Simulation summary

Co2Pd2Te (Fdd2) by DFT-PBEsol → G 34 GPa, modulus of elasticity 97 GPa
Mn2CaSi2 (I4/mmm) by DFT-r2SCAN → net magnetization 0.0 Bohr magnetons per atom
BeHfB2 (Pnma) by DFT-r2SCAN → G 146 GPa, modulus of elasticity 349 GPa
CrNaTe2 (P-3m1), (01-11) surface plane by DFT-r2SCAN → surface energy σ 0.5 J m-2
Ca2Cu2Si (C2/c) by DFT-r2SCAN → E_f -0.3 eV/atom
Al6Sr2O11 (Pnnm) by DFT-HSE06 → calculated electronic band gap 5.9 eV
GaOsTh2 (Fm-3m) by DFT-r2SCAN → theoretical density 12.68 g/cc, decomposition energy ΔEd (compound minus competing phases) 302 meV/atom, cohesion energy 5.91 eV/atom, Fermi-level density of states 1.19 per eV per atom
HfInScS5 (P-1) by r²SCAN+rVV10 → E_f -1.5 eV/atom
FeAsO3 (R-3) by r²SCAN+U+rVV10 → bulk modulus 49 GPa
TiVZn4 (F-43m) by DFT-r2SCAN → net magnetization 0.5 Bohr magnetons per atom
SrRu2SiBi2 (P21/m) by DFT-r2SCAN → E_f -0.5 eV/atom
BaNiC (I4/mmm) by DFT-r2SCAN → net magnetization 0.0 Bohr magnetons per atom